A C atom (in C3H6O2; bonded to 2 O and C, and to C of the surface) of reacted EtCOOH (turned into C4H9O2 (with CH3 from the slab, on Si)) on am-SiO2 with a surface concentration of 4.1 Si-CH3 moieties per nm² (θ = 0.69 nm⁻²) was studied in PBEsol ΔSCF on r²SCAN+rVV10 geometries (remark: its lab check passed, but had no case like this; one small patch, and a learned potential made the glass; other products may be lower), where its carbon 1s ionisation energy referred to the adsorbate-free surface's vacuum level after calibration against a single measured line equals 293.05 eV.